Computed values

| crystal | space group | functional | result | lab value |
|---|---|---|---|---|
| Al₃Na₃Sb₄ | I4̄3d | HSE | computed direct gap Eg^dir 1.15 eV | - |
| CoN₂H₄ | Ibam | r²SCAN+rVV10 | magnetic moment per atom 0.00 μB/atom | - |
| CoO(OH) | Pmn21 | r²SCAN | mass density 5.60 g/cm3; energy above the convex hull of competing phases 14 meV atom⁻¹; crystal binding energy relative to isolated atoms 4.42 eV/atom | CoO(OH) (heterogenite, R-3m): density = 4.931 g/cm³ (calculated from X-ray cell) |
| TcVCl₆ | P312 | r²SCAN+U | magnetic moment per atom 0.00 μB/atom | - |
| Cu2HfS3 | P31m | GGA-PBE | computed band gap 0.77 eV | - |
| LuCuO2 | P63/mmc | r²SCAN | magnetic moment per atom 0.00 μB/atom | - |
| Pt₂Yb | P6/mmm | r²SCAN | heat of formation -0.98 eV/atom | - |
| LiInP2O7 | P21 | HSE | magnetic moment per atom 0.00 μB/atom | - |